Crystal & Space group & Method & Result \\
\hline
Br3CuKLi & C2/m, no. 12 & r2SCAN+rVV10 shifted to the HSE06 gap & photon energy at which the direct absorption coefficient reaches 1 μm⁻¹ 4.07 eV; calculated absorption onset relative to the band gap 0.58 eV; photon energy at which the direct absorption coefficient reaches 10 μm⁻¹ 4.92 eV; absorption coefficient at 589 nm from direct transitions 0.00 per μm; limiting efficiency of a 0.5-micrometre-thick solar cell based on the direct absorption spectrum 0.4 % \\
La4PSbTe2 & P2/m, no. 10 & r2SCAN+rVV10 & 400–700 nm absorption cross section per volume of a sphere in water in the small-particle limit 8.8 μm²/μm³; 700–1350 nm absorption cross section per volume of a sphere in water in the small-particle limit 15 μm²/μm³ \\
ordered Hf0.5Zr0.5Zn & P4/mmm, no. 123 & r2SCAN & electronic density of states N(EF) with SO coupling 0.20 per eV per atom; binding energy per atom relative to free atoms (SOC included) 3.92 eV per atom \\
MnSe6Ti2Tl2 & C2/m, no. 12 & r2SCAN+rVV10 & Mn spin moment magnitude (with SOC) 4.25 μB; Ti spin moment magnitude (with SOC) 0.17 μB; net spin moment μS from a spin-orbit calculation 4.99 μB per formula unit \\
CaPbPd & Pnma, no. 62 & r2SCAN & modulus of rigidity 20.1 GPa; elastic modulus 54.7 GPa; Poisson's coefficient ν 0.36; D_calc 8.23 g/cm3; bulk modulus −V(∂P/∂V) 62.9 GPa; universal anisotropic index 0.50 \\
NiSeTe2Y4 & P2/m, no. 10 & r2SCAN+rVV10 & electric field gradient (EFG) Vzz at nickel nuclei -6.22 ×10²¹ V/m²; Ni-site field-gradient asymmetry parameter 0.36; magnitude of CQ(Ni) 24.4 MHz; maximum nickel nuclear quadrupole resonance (NQR) frequency 12.4 MHz; electric field gradient (EFG) Vzz at selenium nuclei -1.62 ×10²¹ V/m²; Se-site field-gradient asymmetry parameter 0.28 \\
Sc8CoZn2 & C2/m & r2SCAN & per-atom electron population of the occupied Sc(3d) states 2.0; mean energy of the filled scandium 3d states measured from the Fermi level -1.32 eV; per-atom electron population of the occupied Co(3d) states 7.9; mean energy of the filled cobalt 3d states measured from the Fermi level -2.11 eV; per-atom electron population of the occupied Zn(3d) states 9.9; mean energy of the filled zinc 3d states measured from the Fermi level -7.36 eV \\
Br7K & Cmcm, no. 63 & r2SCAN+rVV10 & per-atom electron population of the occupied K(3p) states 6.0; DOS-weighted average of E − E_VBM over occupied K 3p states -12.69 eV; per-atom electron population of the occupied Br(4p) states 5.1; DOS-weighted average of E − E_VBM over occupied Br 4p states -2.29 eV \\